{"formula": "ZnNi₃Ca₂Si₄", "sg": "C222", "xc": "DFT-PBEsol", "mean density of states in a window of roughly ±0.4 eV centred on EF [states/eV per atom]": 0.441}
{"formula": "Al₆PtLa₂Si₄", "sg": "R-3m", "case": "tin atom occupying a silicon lattice site (site 1 of 2), 1 of 16 replaced", "xc": "r2SCAN+SOC", "mean density of states in a window of roughly ±0.4 eV centred on EF [states/eV per atom]": 0.265}
{"formula": "Ru₂NbZr", "sg": "Fm-3m", "case": "neutral zirconium vacancy, 32 atoms per supercell", "xc": "DFT (r2SCAN)", "mean density of states in a window of roughly ±0.4 eV centred on EF [states/eV per atom]": 0.657}
{"formula": "SrMg5", "sg": "P6/mmm", "xc": "DFT (r2SCAN)", "mean density of states in a window of roughly ±0.4 eV centred on EF [states/eV per atom]": 0.549}
{"formula": "NbPt12Al3", "sg": "P4/mmm", "case": "neutral Al vacancy (site 1 of 2), 32-atom cell", "xc": "v2-sregTM", "mean density of states in a window of roughly ±0.4 eV centred on EF [states/eV per atom]": 0.566}
{"formula": "In₂BSb₃", "sg": "I-4m2", "case": "bismuth atom occupying an antimony lattice site (next to 2 B), 1 of 15 replaced", "xc": "hybrid DFT (HSE06)", "mean density of states in a window of roughly ±0.4 eV centred on EF [states/eV per atom]": 0.067}
{"formula": "Ni₂Pt₂GeSi", "sg": "P4mm", "case": "cobalt atom occupying a nickel lattice site, 1 of 8 replaced", "xc": "r2SCAN+rVV10", "mean density of states in a window of roughly ±0.4 eV centred on EF [states/eV per atom]": 0.217}
{"formula": "OsLi₂Cl₆", "sg": "R-3", "case": "manganese atom occupying a lithium lattice site, 1 of 8 replaced", "xc": "r2SCAN+rVV10", "mean density of states in a window of roughly ±0.4 eV centred on EF [states/eV per atom]": 0.302, "electron spin polarization in an energy window around EF [%]": -93.89, "total magnetic moment per cell [μB]": 12, "maximum site-projected spin moment [μB]": 4.551}
{"formula": "HfNi₆Ge₄", "sg": "P-6m2", "case": "iron atom occupying a nickel lattice site (11-fold site), 1 of 18 replaced", "xc": "DFT (r2SCAN)", "mean density of states in a window of roughly ±0.4 eV centred on EF [states/eV per atom]": 0.499}
{"formula": "Sc₈C₄N", "sg": "R-3m", "xc": "r2SCAN+D3(BJ)-ATM", "remark": "doubtful: the average over energy may be far from the value at the Fermi level itself, and can even change the other way", "mean density of states in a window of roughly ±0.4 eV centred on EF [states/eV per atom]": 0.507}
{"formula": "WTaSe₃Te", "sg": "P3m1", "case": "niobium atom occupying a tantalum lattice site (next to 3 Se and 3 Te), 1 of 8 replaced", "xc": "r2SCAN+rVV10", "remark": "doubtful: the cells may differ in a second way, such as a distortion that only some of them made, so their differences needn't come from the stated change", "mean density of states in a window of roughly ±0.4 eV centred on EF [states/eV per atom]": 0.361}
{"formula": "NiCo₄Nb", "sg": "F-43m", "xc": "hybrid DFT (HSE06)", "mean density of states in a window of roughly ±0.4 eV centred on EF [states/eV per atom]": 0.519, "electron spin polarization in an energy window around EF [%]": -47.59, "maximum site-projected spin moment [μB]": 2.106}
{"formula": "hexagonal Sb₂Te", "case": "rhodium atom occupying an antimony lattice site (site 1 of 3), 1 of 24 replaced", "xc": "rVV10", "mean density of states in a window of roughly ±0.4 eV centred on EF [states/eV per atom]": 0.324}
{"formula": "Ga₂Ag₃Sr", "sg": "P-1", "case": "neutral silver vacancy (next to 5 Ag and 4 Ga), 24 atoms per supercell", "xc": "hybrid DFT (HSE06)", "mean density of states in a window of roughly ±0.4 eV centred on EF [states/eV per atom]": 0.369}
{"formula": "MoW₂SiC₄", "sg": "P3m1", "case": "nitrogen atom occupying a carbon lattice site (next to 3 Mo and 1 W), 1 of 16 replaced", "xc": "DFT (r2SCAN)", "mean density of states in a window of roughly ±0.4 eV centred on EF [states/eV per atom]": 0.450}
{"formula": "2H-TaS₂", "case": "antimony atom occupying a sulfur lattice site, 1 of 16 replaced", "xc": "HSE06+D3(BJ)", "remark": "doubtful: the cells may differ in a second way, such as a distortion that only some of them made, so their differences needn't come from the stated change", "mean density of states in a window of roughly ±0.4 eV centred on EF [states/eV per atom]": 0.421}
{"formula": "Ge₈SiC", "sg": "Imm2", "xc": "DFT-PBEsol", "mean density of states in a window of roughly ±0.4 eV centred on EF [states/eV per atom]": 0.111}
{"formula": "In₃Pd₂", "sg": "P-3m1", "xc": "DFT (r2SCAN)", "mean density of states in a window of roughly ±0.4 eV centred on EF [states/eV per atom]": 0.261}
{"formula": "Al₇AuSr₂", "sg": "P4mm", "xc": "HSE12s", "mean density of states in a window of roughly ±0.4 eV centred on EF [states/eV per atom]": 0.263}
{"formula": "BiAgPd₆", "sg": "P4/mmm", "xc": "HISS", "mean density of states in a window of roughly ±0.4 eV centred on EF [states/eV per atom]": 0.402}
{"formula": "Au₃InAg₁₂", "sg": "Fmm2", "xc": "hybrid DFT (HSE06)", "mean density of states in a window of roughly ±0.4 eV centred on EF [states/eV per atom]": 0.228}
{"formula": "Ag₂Pd₅Ta", "sg": "Fmmm", "xc": "hybrid DFT (HSE06)", "mean density of states in a window of roughly ±0.4 eV centred on EF [states/eV per atom]": 0.324}
{"formula": "ScRhSi3", "sg": "Cmmm", "xc": "HSE12s", "mean density of states in a window of roughly ±0.4 eV centred on EF [states/eV per atom]": 0.325}
{"formula": "AlPt₃Sc₂", "sg": "R-3m", "xc": "MN12-L", "mean density of states in a window of roughly ±0.4 eV centred on EF [states/eV per atom]": 0.528}